Task: estimate the r²SCAN result for BaPdMoO6 (P312) (at 600 K).
Answer: lattice contribution to the thermal conductivity parallel to a 2.2 W/(m·K), lattice thermal conductivity κ_l in the b direction 2.2 W/(m·K) and c-axis phonon thermal conductivity k_ph 1.2 W/(m·K)

Q: What does r2SCAN+rVV10 give for CdIn2SnAs4 (I-42m)?
A: The DOS-weighted average phonon frequency ω_av is 145 cm⁻¹, the Debye characteristic temperature from the first moment of the phonon spectrum is 277 K, the widest phononic band gap is 14 cm⁻¹, the zero-point vibrational energy is 26.9 meV per atom and the constant-volume specific heat capacity at 298 K is 0.250 J/g·K.

Q: What does r²SCAN give for Han purple (BaCuSi2O6) (I4/mmm) (remark: has imaginary modes)?
A: The largest imaginary phonon frequency is -94 cm⁻¹, the ω_max is 1154 cm⁻¹ and the maximum longitudinal phonon frequency at the Gamma point is 1154 cm⁻¹.

Task: estimate the r2SCAN+U and HSE06 result for V2Si2O7 (P-1).
Answer: low-frequency dielectric constant 9

Q: What does r²SCAN give for β-Li2SO4 (P21/c)?
A: The Li RMS displacement per axis at 0 K is 0.084 angstrom, the S RMS displacement per axis at 0 K is 0.045 angstrom and the O RMS displacement per axis at 0 K is 0.065 angstrom.

Q: What does PBEsol give for YRh4Si2 (Pnma)?
A: The Drude plasma energy is 2.2 eV, the ⟨v_F²⟩^(1/2) is 0.26 ×10⁶ m/s, the ω_log is 15 meV, the coupling-weighted RMS phonon energy is 21 meV, the Eliashberg function moment 2∫ω α²F(ω) dω is 110 meV² and the energy below which phonons contribute 50% of the EPC constant λ is 15 meV.

Q: What does HSE06 with spin–orbit coupling give for electrons in PtAlTaO6 (P42nm)?
A: The (PF/τ)_max (300 K) is 16 ×10¹⁰ W/(m K² s), the (PF/τ)_max (600 K) is 40 ×10¹⁰ W/(m K² s) and the (PF/τ)_max (900 K) is 59 ×10¹⁰ W/(m K² s).

As measured, WO3 (P21/c) has a formation enthalpy of -201.45 kcal/mol (298 K, yellow form).
Q: What does r²SCAN give for tungsten trioxide (Pbcm)?
A: The E_form is -2.3 eV per atom.